Relaxed structures from a DFT study of these cases:
- a Ga vacancy with added H near the interface of Al2O3 on As-terminated In0.5Ga0.5As(001)
- a Ga vacancy near the interface of Al2O3 on As-terminated In0.5Ga0.5As(001)

They can include metastable forms and reference structures, such as a clean host or a free molecule. Learned potentials proposed many of the starting structures, and made any amorphous part.

A periodic cell (Al58As56Ga23H5In24O81, charge +1, net moment 1 μB), relaxed in r2SCAN:
247
Lattice="11.849 0 0 0 11.7451 0 -0.5169 -0.4714 31.2563" pbc="T T T"
As 0.935 0.751 0.237
As 7.943 2.072 0.224
As 4.132 4.699 0.188
As 8.16 7.724 0.262
As 10.663 4.858 0.387
H 5.223 5.745 0.364
As 0.678 6.528 0.442
As 9.611 9.713 0.621
As 4.014 9.954 0.641
In 11.815 2.795 1.562
Ga 8.547 0.029 1.732
In 5.758 2.988 1.667
In 5.988 8.638 1.692
Ga 2.637 11.684 1.739
Ga 2.599 5.702 1.851
Ga 9.052 5.953 1.88
In 11.695 8.623 1.86
As 4.169 1.407 3.082
As 10.102 1.421 3.093
As 7.418 4.454 3.101
As 4.136 7.242 3.105
As 1.429 4.149 3.303
As 1.434 10.139 3.26
As 7.339 10.226 3.269
As 10.176 7.318 3.523
Ga 8.722 2.868 4.582
In 5.751 5.795 4.648
In 11.632 11.666 4.641
In 5.697 -0.045 4.676
Ga 2.884 2.811 4.714
Ga 2.837 8.695 4.687
In 11.753 5.684 4.798
Ga 8.725 8.797 4.808
As 1.458 1.34 6.107
As 7.368 1.406 6.086
As 4.165 10.182 6.145
As 4.218 4.296 6.157
As 10.055 4.257 6.159
As 1.495 7.23 6.167
As 7.321 7.275 6.15
As 10.111 10.235 6.213
Ga 2.796 -0.107 7.612
Ga 8.72 -0.044 7.616
In 5.811 2.833 7.644
In 11.712 2.809 7.606
Ga 2.835 5.762 7.625
Ga 8.703 5.783 7.602
In 11.715 8.702 7.637
In 5.759 8.733 7.66
As 4.186 1.347 9.07
As 10.102 1.369 9.082
As 1.45 4.299 9.054
As 7.373 4.334 9.104
As 4.183 7.218 9.078
As 10.078 7.236 9.075
As 1.446 10.194 9.088
As 7.378 10.218 9.084
Ga 2.873 2.88 10.534
Ga 8.767 2.862 10.535
Ga 2.777 8.657 10.522
In -0.158 -0.096 10.573
In 5.789 -0.086 10.594
In 5.684 5.698 10.611
In -0.141 5.774 10.554
Ga 8.723 8.728 10.561
As 1.44 1.433 11.97
As 7.388 1.45 12.016
As 10.129 4.264 12.043
As 1.485 7.186 11.989
As 7.322 7.232 11.985
As 4.196 10.096 11.965
As 10.115 10.176 12.044
As 4.02 4.369 12.101
Ga 2.81 -0.122 13.299
Ga 8.681 5.741 13.405
Ga 8.783 0.013 13.491
In 5.736 2.918 13.492
In -0.118 8.627 13.491
In 5.777 8.682 13.547
In -0.1 2.842 13.582
H 3.1 6.643 14.015
As 4.168 1.261 14.785
As 1.436 10.279 14.81
As 10.015 7.144 14.875
As 7.445 10.272 14.873
As 7.313 4.427 15.027
As 4.052 7.236 15.027
As 10.154 1.387 15.126
As 1.321 4.093 15.395
In 5.669 -0.198 16.345
Ga 8.793 8.772 16.307
Ga 2.835 8.946 16.335
Ga 8.694 2.946 16.448
Ga 2.816 2.427 16.475
In -0.119 -0.233 16.597
In 5.516 5.668 16.592
In 11.505 5.79 16.561
As 0.751 7.999 17.528
As 6.561 7.965 17.502
H 8.454 0.335 17.715
As 7.341 1.366 17.749
As 2.095 0.511 17.829
As 4.568 3.464 17.81
As 10.625 9.476 17.934
As 4.681 9.653 17.895
As 9.948 4.495 18.265
H 1.076 7.744 18.987
Al 2.982 3.952 19.449
O 9.575 -0.26 19.745
O 1.378 4.657 19.752
O 6.849 5.885 19.825
Al -0.19 3.728 19.861
Al 6.893 7.829 19.905
O -0.014 1.938 19.965
Al 8.604 5.695 19.977
Al 1.565 1.036 20.119
Al 7.452 1.731 20.18
O 6.916 9.595 20.19
O 4.475 0.355 20.318
O 8.75 7.469 20.401
Al 10.384 1.029 20.496
O 9.121 2.316 20.519
Al 8.299 10.654 20.522
O 3.792 5.161 20.566
Al 5.579 10.804 20.583
Al 4.49 1.973 20.741
O 2.716 2.499 20.674
O 6.094 2.791 20.702
O 7.087 0.155 20.925
Al 5.449 5.738 20.883
Al 2.099 5.837 21.048
O 5.426 7.503 21.088
O 1.137 -0.133 21.32
O 2.602 7.511 21.425
O 11.126 3.846 21.588
O 8.719 4.941 21.604
O 0.357 6.38 21.612
Al 9.827 8.23 21.657
O -0.325 8.88 21.864
O 9.107 9.855 21.881
Al 9.318 3.306 22.011
Al 4.118 8.305 22.015
O 4.701 10.024 22
O 10.484 0.715 22.276
O 6.221 5.119 22.41
Al 1.053 7.831 22.423
Al 0.64 10.381 22.392
O 4.405 2.645 22.491
Al 6.168 3.316 22.456
O 1.961 4.747 22.5
O 7.78 2.534 22.642
Al 0.161 4.971 22.629
Al 2.692 3.175 22.706
Al 7.909 5.887 22.916
O 9.277 7.144 22.985
O 1.905 9.37 23.071
Al 9.726 10.836 23.213
Al 11.396 1.821 23.333
O 1.226 2.398 23.299
Al 4.775 10.957 23.563
O 5.875 0.722 23.744
O 10.082 2.973 23.669
O 4.085 7.7 23.723
O 11.397 10.721 23.832
O 8.455 0 24.002
Al 7.458 1.456 24.004
O 3.516 0.492 24.109
O 1.218 7.257 24.124
O 7.082 7.048 24.224
O 6.102 3.129 24.311
O 11.422 5.143 24.317
Al 4.619 1.921 24.415
O 8.299 4.838 24.378
O 6.113 9.979 24.357
O 9.046 9.419 24.534
O 3.21 3.28 24.602
Al 8.802 7.698 24.618
Al 2.565 8.533 24.586
Al 5.388 7.169 24.775
Al 9.938 4.269 24.887
O 3.747 9.945 24.856
Al 7.695 10.423 24.945
O -0.051 1.396 25.025
Al 6.669 4.606 25.097
Al 1.517 2.385 25.189
O 5.112 5.463 25.263
Al 0.819 6 25.341
Al -0.138 -0.297 25.405
Al 3.002 -0.316 25.664
O 7.892 1.64 25.797
Al 3.603 4.592 25.79
O 2.494 5.89 25.95
O 9.562 6.943 25.956
Al 5.301 9.831 25.979
O 1.34 10.724 25.962
O 0.982 3.709 26.208
O 2.438 1.291 26.269
O 4.926 1.942 26.25
O 5.321 8.071 26.313
O 9.853 3.432 26.438
O 2.227 8.42 26.362
O 10.307 0.007 26.484
Al 9.522 1.639 26.584
O 7.087 10.249 26.586
Al 6.545 2.302 26.741
O 6.812 4.064 26.744
O 0.299 6.652 26.933
O 4.397 11.09 26.879
Al 10.592 7.515 27.223
O 11.144 9.212 27.276
O 3.507 3.828 27.436
Al 1.129 9.534 27.367
Al 3.494 2.01 27.514
Al 2.153 6.945 27.483
Al 1.101 3.639 27.955
Al 5.213 7.587 28.037
Al 10.603 10.787 27.985
Al 7.663 10.005 28.25
Al 9.687 3.683 28.28
Al 6.753 4.807 28.339
O 3.838 6.503 28.264
O 9.371 1.908 28.36
O 6.883 1.992 28.41
O 6.59 6.544 28.42
O 8.361 8.45 28.378
O 0.437 11.096 28.404
O 1.832 2.109 28.598
Al 4.738 11.207 28.637
O 11.348 4.088 28.658
O 1.692 5.262 28.69
O 1.761 8.403 28.714
O 9.03 11.091 28.717
O 8.46 4.88 28.756
O 10.317 6.741 28.817
O 4.692 9.116 28.785
O 4.429 1.314 28.898
Al 3.62 4.856 28.96
O 6.524 11.154 29.013
Al 8.426 6.833 29.061
Al 7.996 0.792 29.189
O 5.416 4.066 29.209
O 2.949 11.005 29.163
Al 1.535 0.446 29.337
Al -0.088 5.727 29.289
Al 3.06 9.248 29.562
Al 5.659 2.324 29.684
H 9.504 9.424 30.442

A periodic cell (Al58As56Ga23H5In24O81, charge +1, net moment 1 μB), relaxed in r2SCAN:
247
Lattice="11.849 0 0 0 11.7451 0 -0.5169 -0.4714 31.2563" pbc="T T T"
As 0.944 0.753 0.245
As 7.944 2.067 0.22
As 4.143 4.703 0.193
As 8.168 7.729 0.268
As 10.683 4.879 0.399
H 5.233 5.752 0.357
As 0.7 6.546 0.456
As 9.621 9.718 0.623
As 4.019 9.953 0.64
In -0.023 2.803 1.566
Ga 8.557 0.034 1.738
In 5.773 2.997 1.674
In 5.997 8.651 1.696
Ga 2.651 11.687 1.744
Ga 2.62 5.711 1.861
Ga 9.065 5.967 1.89
In 11.706 8.639 1.872
As 4.18 1.417 3.088
As 10.113 1.428 3.097
As 7.434 4.463 3.11
As 4.158 7.248 3.117
As 1.444 4.157 3.307
As 1.448 10.151 3.273
As 7.351 10.233 3.277
As 10.189 7.331 3.534
Ga 8.739 2.877 4.59
In 11.645 -0.065 4.653
In 5.713 -0.032 4.681
Ga 2.897 2.822 4.722
In 5.778 5.81 4.666
Ga 2.851 8.697 4.69
In -0.073 5.698 4.802
Ga 8.739 8.811 4.822
As 1.467 1.358 6.121
As 7.382 1.42 6.095
As 4.18 10.184 6.141
As 4.231 4.315 6.164
As 10.08 4.271 6.159
As 1.508 7.245 6.183
As 7.349 7.286 6.178
As 10.127 10.247 6.227
Ga 8.733 -0.03 7.627
In 11.721 2.83 7.626
In 5.825 2.854 7.647
Ga 2.855 5.779 7.636
Ga 8.755 5.797 7.619
Ga 2.803 11.629 7.599
In -0.123 8.715 7.663
In 5.774 8.753 7.673
As 4.203 1.325 9.04
As 10.109 1.388 9.096
As 1.459 4.333 9.078
As 7.407 4.352 9.096
As 10.122 7.242 9.128
As 4.169 7.262 9.099
As 1.45 10.219 9.106
As 7.397 10.233 9.098
Ga 2.805 2.777 10.455
In -0.159 -0.074 10.597
In 5.804 -0.075 10.606
Ga 8.79 2.892 10.553
In 5.806 5.838 10.551
Ga 2.807 8.737 10.567
Ga 8.739 8.748 10.589
In -0.094 5.788 10.65
As 4.34 4.103 11.862
As 1.412 1.467 12.01
As 7.416 1.452 12.019
As 4.23 10.136 12.008
As 10.143 4.275 12.078
As 1.502 7.306 12.079
As 7.325 7.313 12.054
As 10.124 10.195 12.071
H 3.39 4.944 12.679
Ga 2.808 -0.089 13.3
Ga 8.691 5.772 13.406
Ga 8.768 0.005 13.487
In 5.859 2.83 13.627
In -0.143 8.689 13.569
In -0.062 2.928 13.689
In 5.659 8.622 13.683
As 3.742 7.062 14.735
As 4.132 1.277 14.837
As 10.007 7.152 14.915
As 1.473 10.322 14.86
As 7.409 10.277 14.871
As 10.111 1.43 15.088
As 1.52 4.434 15.119
As 7.313 4.507 15.058
Ga 2.878 8.815 16.244
Ga 2.772 2.711 16.334
Ga 8.768 8.79 16.313
In 5.657 -0.197 16.372
In 5.359 5.808 16.44
Ga 8.688 2.999 16.471
In 11.572 5.742 16.516
In -0.252 11.484 16.515
As 0.752 7.989 17.504
As 6.543 7.97 17.497
H 8.436 0.379 17.711
As 1.794 0.902 17.718
As 7.318 1.405 17.739
As 4.564 3.577 17.736
As 10.629 9.47 17.936
As 4.686 9.61 17.886
As 9.976 4.505 18.258
H 1.088 7.757 18.965
Al 2.995 3.95 19.427
O 9.546 -0.267 19.747
O 1.383 4.635 19.758
O 6.852 5.872 19.82
Al -0.188 3.713 19.862
Al 6.886 7.808 19.901
O -0.011 1.917 19.991
Al 8.609 5.681 19.967
Al 1.585 1.034 20.14
Al 7.436 1.722 20.166
O 6.905 9.57 20.196
O 4.413 0.324 20.289
O 8.749 7.456 20.391
Al 10.37 1.014 20.493
O 9.108 2.3 20.519
Al 8.271 10.644 20.523
Al 5.538 10.77 20.536
O 2.729 2.48 20.648
O 3.791 5.134 20.579
O 6.062 2.764 20.701
Al 4.475 1.926 20.777
O 7.04 0.142 20.891
Al 5.448 5.717 20.873
Al 2.097 5.816 21.047
O 5.421 7.481 21.086
O 1.166 -0.173 21.293
O 2.598 7.491 21.421
O 11.121 3.829 21.591
O 8.716 4.928 21.598
O 0.352 6.364 21.606
Al 9.818 8.22 21.648
O -0.332 8.867 21.857
O 9.097 9.845 21.876
Al 9.31 3.294 22.007
Al 4.113 8.285 22.009
O 4.687 10.008 21.988
O 10.495 0.693 22.27
O 6.217 5.099 22.404
Al 1.048 7.816 22.413
Al 0.639 10.364 22.382
O 4.39 2.618 22.505
Al 6.157 3.3 22.455
O 1.952 4.736 22.509
O 7.769 2.519 22.635
Al 0.151 4.962 22.626
Al 2.691 3.177 22.739
Al 7.904 5.873 22.91
O 9.269 7.133 22.98
O 1.902 9.354 23.064
Al 9.726 10.816 23.21
Al 11.392 1.809 23.33
O 1.226 2.375 23.299
Al 4.772 10.936 23.555
O 5.872 0.706 23.742
O 10.072 2.954 23.667
O 4.08 7.683 23.72
O 11.398 10.703 23.826
O 8.454 -0.014 23.994
Al 7.456 1.442 24
O 3.514 0.474 24.109
O 1.211 7.246 24.116
O 7.076 7.029 24.222
O 6.095 3.115 24.31
O 11.416 5.128 24.316
Al 4.616 1.901 24.421
O 8.294 4.822 24.373
O 6.111 9.961 24.35
O 9.044 9.405 24.528
O 3.203 3.266 24.61
Al 8.797 7.683 24.615
Al 2.56 8.518 24.581
Al 5.382 7.153 24.773
Al 9.931 4.253 24.884
O 3.745 9.927 24.852
Al 7.693 10.409 24.938
O -0.059 1.378 25.021
Al 6.664 4.594 25.094
Al 1.507 2.363 25.198
O 5.105 5.448 25.263
Al 0.809 5.998 25.334
Al -0.143 -0.316 25.4
Al 3.001 -0.335 25.664
O 7.888 1.626 25.793
Al 3.597 4.58 25.796
O 2.481 5.872 25.947
O 9.556 6.93 25.955
Al 5.299 9.814 25.974
O 1.336 10.708 25.961
O 0.971 3.682 26.216
O 2.436 1.271 26.271
O 4.923 1.928 26.252
O 5.318 8.055 26.311
O 9.847 3.417 26.434
O 2.222 8.403 26.358
O 10.303 -0.01 26.48
Al 9.519 1.623 26.58
O 7.087 10.231 26.58
Al 6.543 2.289 26.739
O 6.81 4.053 26.742
O 0.292 6.643 26.924
O 4.397 11.073 26.876
Al 10.586 7.5 27.225
O 11.14 9.197 27.275
O 3.501 3.814 27.439
Al 1.125 9.518 27.366
Al 3.489 1.996 27.517
Al 2.142 6.929 27.482
Al 1.093 3.624 27.961
Al 5.207 7.571 28.036
Al 10.601 10.772 27.983
Al 7.662 9.989 28.244
Al 9.681 3.668 28.275
Al 6.75 4.794 28.339
O 3.831 6.487 28.259
O 9.367 1.893 28.356
O 6.881 1.978 28.407
O 6.585 6.531 28.426
O 8.363 8.434 28.374
O 0.432 11.084 28.405
O 1.83 2.095 28.6
Al 4.737 11.19 28.634
O 11.34 4.069 28.666
O 1.681 5.249 28.694
O 1.758 8.391 28.712
O 9.027 11.076 28.714
O 8.456 4.865 28.759
O 10.316 6.724 28.821
O 4.689 9.101 28.784
O 4.428 1.298 28.898
Al 3.615 4.843 28.962
O 6.524 11.139 29.008
Al 8.424 6.82 29.066
Al 7.992 0.776 29.186
O 5.412 4.05 29.205
O 2.945 10.99 29.158
Al 1.532 0.431 29.338
Al -0.1 5.704 29.312
Al 3.057 9.235 29.561
Al 5.658 2.309 29.682
H 9.517 9.424 30.444

A periodic cell (Al58As56Ga23H5In24O81, charge +1, net moment 1 μB), relaxed in r2SCAN:
247
Lattice="11.849 0 0 0 11.7451 0 -0.5169 -0.4714 31.2563" pbc="T T T"
As 7.962 2.059 0.246
As 4.171 4.717 0.232
As 0.959 0.729 0.262
As 8.16 7.746 0.286
As 10.728 4.886 0.442
H 5.281 5.746 0.384
As 0.751 6.551 0.533
As 3.529 9.374 0.664
As 9.65 9.708 0.651
In 0.016 2.778 1.58
In 5.861 8.743 1.569
Ga 2.704 11.49 1.632
In 5.779 2.965 1.707
Ga 8.575 0.016 1.764
Ga 2.693 5.735 1.941
Ga 9.067 5.966 1.895
In 11.746 8.649 1.916
As 4.17 1.327 3.038
As 10.146 1.404 3.126
As 7.458 4.435 3.138
As 4.267 7.214 3.211
As 7.323 10.181 3.241
As 1.487 4.127 3.322
As 1.462 10.16 3.338
As 10.205 7.31 3.546
Ga 8.767 2.851 4.597
In 5.73 -0.057 4.654
Ga 2.925 2.746 4.706
In 5.825 5.76 4.732
Ga 2.88 8.655 4.689
In 11.662 11.659 4.698
In -0.045 5.671 4.792
Ga 8.733 8.775 4.806
As 7.405 1.378 6.094
As 4.21 10.154 6.146
As 1.5 1.322 6.172
As 4.247 4.249 6.183
As 10.119 4.25 6.175
As 1.528 7.215 6.192
As 7.416 7.239 6.237
As 10.131 10.2 6.236
Ga 8.756 -0.065 7.616
In -0.092 2.821 7.638
In 5.858 2.811 7.639
Ga 2.883 5.751 7.623
Ga 2.841 11.565 7.622
Ga 8.844 5.766 7.673
In -0.101 8.675 7.663
In 5.803 8.725 7.662
As 4.237 1.284 9.043
As 10.143 1.354 9.084
As 1.507 4.322 9.105
As 7.447 4.31 9.095
As 4.198 7.234 9.101
As 7.437 10.186 9.094
As 10.241 7.199 9.234
As 1.48 10.143 9.151
Ga 2.84 2.738 10.437
Ga 8.84 2.861 10.531
In 5.835 5.795 10.52
In -0.133 -0.106 10.582
In 5.883 -0.075 10.571
Ga 2.893 8.702 10.612
Ga 8.778 8.715 10.584
In 0.063 5.739 10.792
As 4.383 4.052 11.831
As 7.485 1.422 12.012
As 1.41 1.467 11.99
As 7.336 7.28 12.03
As 4.258 10.198 11.973
As 10.163 4.257 12.088
As 10.143 10.168 12.059
As 1.776 7.272 12.363
H 3.434 4.858 12.679
Ga 2.798 -0.079 13.274
Ga 8.692 5.747 13.389
Ga 8.796 -0.032 13.499
In -0.135 8.675 13.549
In 5.883 2.77 13.577
In 5.667 8.655 13.574
In -0.102 2.866 13.684
As 3.59 7.12 14.505
As 4.135 1.273 14.793
As 1.36 10.409 14.795
As 10.004 7.132 14.88
As 7.379 10.271 14.859
As 7.3 4.466 15.011
As 10.08 1.408 15.14
As 1.43 4.293 15.235
Ga 2.743 8.873 16.08
Ga 8.735 8.759 16.252
In 5.588 -0.225 16.358
Ga 2.737 2.549 16.374
In 5.33 5.725 16.359
Ga 8.63 2.968 16.501
In 11.508 5.732 16.538
In -0.242 -0.21 16.61
As 6.444 7.93 17.396
As 0.701 7.994 17.44
H 8.366 0.353 17.73
As 1.97 0.631 17.735
As 4.509 3.586 17.675
As 4.523 9.533 17.726
As 7.245 1.377 17.779
As 10.566 9.445 17.896
As 9.924 4.501 18.27
H 1.112 7.816 18.889
Al 2.978 3.951 19.411
O 9.58 -0.24 19.72
O 1.37 4.653 19.748
O 6.817 5.897 19.785
Al 6.839 7.834 19.839
Al -0.203 3.743 19.864
O -0.032 1.954 19.957
Al 8.57 5.706 19.966
Al 1.542 1.043 20.071
O 6.885 9.623 20.093
Al 7.417 1.735 20.218
O 4.507 0.313 20.305
O 8.707 7.487 20.371
Al 10.366 1.05 20.496
O 9.091 2.326 20.526
O 2.741 2.448 20.494
O 3.778 5.152 20.547
Al 8.309 10.648 20.471
O 6.018 2.758 20.72
Al 5.631 10.823 20.68
Al 4.431 1.912 20.808
Al 5.425 5.749 20.856
O 7.122 0.144 20.977
Al 2.091 5.83 21.032
O 5.402 7.522 21.051
O 1.131 -0.13 21.276
O 2.597 7.507 21.405
O 11.106 3.86 21.593
O 8.685 4.956 21.594
O 0.346 6.384 21.591
Al 9.804 8.229 21.635
O -0.342 8.887 21.831
O 9.084 9.855 21.85
Al 9.293 3.325 22.015
Al 4.104 8.308 22.012
O 4.725 10.021 22.036
O 10.48 0.733 22.272
O 6.186 5.128 22.384
Al 1.045 7.846 22.383
Al 0.626 10.394 22.362
O 4.321 2.653 22.506
Al 6.116 3.328 22.463
O 1.946 4.77 22.51
O 7.743 2.554 22.636
Al 0.139 4.992 22.63
Al 2.682 3.254 22.895
Al 7.874 5.896 22.916
O 9.255 7.149 22.97
O 1.909 9.388 23.027
Al 9.701 10.825 23.2
Al 11.375 1.838 23.347
O 1.21 2.421 23.351
Al 4.765 10.963 23.602
O 5.856 0.746 23.723
O 10.058 2.993 23.675
O 4.075 7.702 23.715
O 11.378 10.711 23.806
O 8.447 0.008 24
Al 7.447 1.463 23.999
O 3.509 0.498 24.143
O 1.2 7.292 24.085
O 7.061 7.064 24.21
O 6.058 3.15 24.306
O 11.413 5.159 24.322
O 8.269 4.847 24.381
O 6.114 10.015 24.39
Al 4.611 1.918 24.463
O 9.035 9.424 24.508
Al 8.791 7.701 24.613
Al 2.552 8.554 24.566
O 3.201 3.295 24.672
Al 5.37 7.173 24.784
Al 9.918 4.291 24.903
O 3.742 9.946 24.86
O -0.091 1.37 25.028
Al 7.704 10.436 24.973
Al 6.647 4.603 25.123
Al 1.463 2.349 25.264
O 5.095 5.472 25.287
Al 0.782 6.085 25.322
Al -0.174 -0.33 25.397
Al 2.993 -0.326 25.692
O 7.87 1.646 25.795
Al 3.588 4.613 25.853
O 2.436 5.873 25.947
O 1.322 10.713 25.938
O 9.552 6.948 25.952
Al 5.306 9.828 26.009
O 2.431 1.272 26.309
O 4.923 1.942 26.278
O 0.931 3.645 26.28
O 5.314 8.068 26.321
O 2.212 8.411 26.328
O 9.826 3.437 26.443
O 10.275 -0.01 26.482
Al 9.509 1.636 26.585
O 7.105 10.227 26.61
Al 6.539 2.296 26.779
O 6.799 4.062 26.766
O 0.271 6.691 26.908
O 4.397 11.086 26.892
Al 10.558 7.519 27.258
O 11.126 9.218 27.276
Al 1.116 9.526 27.354
O 3.494 3.829 27.475
Al 2.111 6.953 27.488
Al 3.479 2.009 27.562
Al 1.072 3.626 28.013
Al 10.605 10.791 27.999
Al 5.188 7.584 28.054
O 3.812 6.492 28.247
Al 9.669 3.674 28.291
Al 7.681 9.979 28.275
O 9.363 1.896 28.357
O 6.886 1.981 28.44
Al 6.74 4.817 28.365
O 6.573 6.553 28.449
O 8.406 8.425 28.372
O 0.444 11.104 28.389
O 1.839 2.103 28.643
O 11.321 4.063 28.712
O 1.655 5.257 28.729
O 1.756 8.416 28.676
O 9.036 11.077 28.743
Al 4.737 11.186 28.66
O 8.448 4.874 28.781
O 4.688 9.123 28.787
O 4.44 1.305 28.919
O 10.328 6.719 28.853
Al 3.593 4.866 28.998
O 6.533 11.133 29.027
Al 8.433 6.827 29.117
Al 7.991 0.77 29.214
O 5.412 4.059 29.227
O 2.958 11.003 29.19
Al 1.539 0.427 29.364
Al -0.124 5.683 29.409
Al 3.048 9.242 29.593
Al 5.66 2.321 29.715
H 9.567 9.422 30.478

A periodic cell (Al58As56Ga23H5In24O81, charge +2), relaxed in r2SCAN:
247
Lattice="11.849 0 0 0 11.7451 0 -0.5169 -0.4714 31.2563" pbc="T T T"
As 7.938 2.084 0.2
As 4.123 4.731 0.167
As 0.609 6.553 0.212
As 8.294 7.809 0.198
As 0.939 0.734 0.281
As 10.638 4.849 0.305
H 5.209 5.78 0.347
As 9.721 9.81 0.599
As 3.749 9.54 0.921
In 6.209 8.895 1.422
In -0.007 2.851 1.542
In 5.706 3.006 1.597
Ga 8.589 0.109 1.722
Ga 2.471 5.801 1.657
Ga 9.103 5.975 1.836
In 11.761 8.603 1.782
Ga 2.574 11.645 1.845
As 3.878 7.649 2.638
As 4.156 1.428 3.049
As 7.395 4.505 2.992
As 10.09 1.543 3.077
As 1.443 4.267 3.238
As 7.373 10.318 3.248
As 1.269 10.224 3.331
As 10.194 7.37 3.47
Ga 2.875 2.892 4.633
Ga 8.692 2.959 4.572
Ga 2.742 8.803 4.643
In 5.692 0.018 4.658
In 11.55 0.079 4.69
In 5.926 5.834 4.683
In 11.748 5.741 4.774
Ga 8.775 8.882 4.753
As 1.459 1.459 6.083
As 7.345 1.486 6.066
As 10.038 4.337 6.139
As 4.195 4.435 6.058
As 1.483 7.297 6.139
As 7.356 7.419 6.146
As 4.136 10.249 6.098
As 10.084 10.322 6.221
Ga 2.783 -0.018 7.583
Ga 8.687 0.038 7.627
In 11.69 2.891 7.607
In 5.793 2.951 7.6
Ga 2.825 5.854 7.613
Ga 8.719 5.866 7.607
In 5.727 8.838 7.647
In 11.717 8.788 7.622
As 4.179 1.452 9.033
As 1.435 4.387 9.036
As 10.089 1.44 9.079
As 7.374 4.406 9.082
As 4.181 7.298 9.058
As 10.087 7.323 9.066
As 1.437 10.289 9.065
As 7.353 10.299 9.081
Ga 2.812 2.933 10.527
Ga 2.76 8.738 10.51
In -0.167 -0.022 10.589
In 5.769 0.007 10.592
Ga 8.773 2.943 10.556
In 5.702 5.8 10.593
In -0.145 5.862 10.584
Ga 8.709 8.798 10.563
As 4.201 10.159 11.942
As 1.415 1.503 11.991
As 7.385 1.516 12.015
As 4.074 4.391 12.044
As 1.548 7.228 11.995
As 7.329 7.3 11.99
As 10.119 10.217 12.042
As 10.153 4.314 12.059
Ga 2.82 -0.064 13.286
Ga 8.688 5.789 13.408
Ga 8.783 0.068 13.534
In -0.128 8.651 13.537
In 5.73 2.945 13.579
In 5.769 8.746 13.559
In -0.051 2.953 13.692
H 3.128 6.678 14.004
As 4.115 1.316 14.82
As 1.471 10.298 14.796
As 10.031 7.15 14.905
As 7.439 10.312 14.887
As 7.33 4.466 15.043
As 4.082 7.269 15.016
As 10.179 1.424 15.123
As 1.546 4.35 15.2
Ga 8.79 8.796 16.326
In 5.631 -0.158 16.367
Ga 2.835 8.951 16.355
Ga 2.651 2.539 16.454
Ga 8.72 2.974 16.478
In -0.261 5.719 16.52
In -0.104 -0.21 16.612
In 5.492 5.673 16.621
As 0.746 7.995 17.512
As 6.566 7.968 17.51
H 8.44 0.35 17.703
As 7.334 1.389 17.744
As 2.135 0.53 17.808
As 4.523 3.456 17.779
As 10.639 9.491 17.93
As 4.693 9.659 17.903
As 9.974 4.505 18.266
H 1.099 7.776 18.97
Al 2.975 3.93 19.461
O 9.555 -0.285 19.744
O 1.37 4.632 19.785
O 6.84 5.858 19.838
Al -0.195 3.701 19.884
Al 6.884 7.795 19.917
O -0.022 1.909 19.968
Al 8.6 5.664 19.979
Al 1.561 1.005 20.103
Al 7.444 1.708 20.178
O 6.902 9.558 20.213
O 4.449 0.318 20.335
O 8.746 7.439 20.394
Al 10.375 0.999 20.491
O 9.115 2.287 20.529
Al 8.281 10.625 20.521
O 3.785 5.125 20.591
Al 5.557 10.766 20.58
O 2.712 2.473 20.688
O 6.081 2.76 20.71
Al 4.479 1.936 20.754
O 7.068 0.128 20.912
Al 5.441 5.702 20.897
Al 2.089 5.796 21.083
O 5.412 7.466 21.109
O 1.129 -0.166 21.307
O 2.582 7.47 21.457
O 11.131 3.801 21.622
O 8.713 4.903 21.605
O 0.346 6.327 21.675
Al 9.816 8.198 21.652
O -0.332 8.841 21.854
O 9.1 9.825 21.878
Al 9.316 3.273 22.022
Al 4.099 8.266 22.034
O 4.685 9.984 22.009
O 10.48 0.677 22.275
O 6.214 5.078 22.428
Al 0.64 10.342 22.374
O 4.402 2.594 22.509
Al 6.159 3.274 22.466
O 1.976 4.716 22.542
Al 1.028 7.794 22.452
O 7.775 2.501 22.651
Al 2.691 3.133 22.707
Al 0.174 4.911 22.686
Al 7.901 5.838 22.92
O 9.244 7.111 22.975
O 1.903 9.339 23.076
Al 9.734 10.821 23.187
Al 11.4 1.788 23.325
O 1.222 2.37 23.3
Al 4.766 10.914 23.566
O 5.878 0.674 23.748
O 10.081 2.933 23.689
O 4.057 7.664 23.752
O 11.39 10.658 23.822
O 8.453 -0.047 23.993
Al 7.463 1.412 24
O 3.512 0.436 24.133
O 1.141 7.288 24.19
O 6.091 3.088 24.329
O 7.066 6.986 24.268
Al 4.617 1.868 24.419
O 8.289 4.797 24.389
O 11.428 5.101 24.381
O 6.096 9.926 24.365
O 9.037 9.371 24.549
O 3.203 3.209 24.621
Al 8.798 7.653 24.611
Al 2.541 8.514 24.605
Al 5.365 7.135 24.8
Al 9.924 4.228 24.907
O 3.745 9.899 24.885
Al 7.686 10.378 24.922
O -0.029 1.315 24.995
Al 6.637 4.589 25.089
Al 1.526 2.303 25.202
O 5.062 5.429 25.276
Al -0.13 -0.368 25.391
Al 0.718 6.069 25.422
Al 2.997 -0.38 25.691
O 7.919 1.601 25.786
Al 3.547 4.545 25.787
O 9.641 6.912 25.91
O 2.4 5.819 25.975
Al 5.296 9.793 25.994
O 1.337 10.638 25.97
O 4.947 1.821 26.25
O 2.441 1.208 26.304
O 0.984 3.555 26.278
O 5.32 8.04 26.352
O 2.223 8.341 26.39
O 10.363 -0.005 26.52
O 9.841 3.398 26.46
Al 9.54 1.609 26.59
O 7.089 10.23 26.577
Al 6.557 2.255 26.708
O 6.787 4.027 26.737
O 4.345 10.963 26.974
O 0.245 6.606 27.137
Al 10.356 7.639 27.314
O 11.166 9.218 27.33
O 3.562 3.746 27.416
Al 1.154 9.464 27.403
Al 3.533 1.929 27.511
Al 2.202 6.882 27.512
Al 1.112 3.518 28.005
Al 10.694 10.816 28.028
Al 5.213 7.538 28.066
O 3.871 6.423 28.249
O 8.527 8.367 28.166
Al 7.747 9.941 28.193
Al 9.695 3.641 28.305
Al 6.747 4.765 28.328
O 6.9 1.898 28.371
O 9.395 1.857 28.38
O 6.613 6.521 28.442
O 0.547 11.043 28.457
O 11.36 4.065 28.638
O 1.899 2.028 28.668
O 1.755 5.159 28.663
O 9.08 11.036 28.721
Al 4.768 11.096 28.717
O 8.442 4.825 28.754
O 10.241 6.694 28.825
O 1.812 8.341 28.755
O 4.458 1.22 28.907
Al 3.631 4.77 28.933
Al -0.044 5.791 28.939
O 4.712 9.007 28.926
Al 8.419 6.776 29.039
O 6.58 11.028 29.034
Al 8.023 0.731 29.178
O 5.437 3.997 29.21
Al 1.63 0.375 29.434
O 3.047 10.899 29.443
Al 5.693 2.253 29.643
Al 3.084 9.116 29.704
H 9.61 9.53 30.421
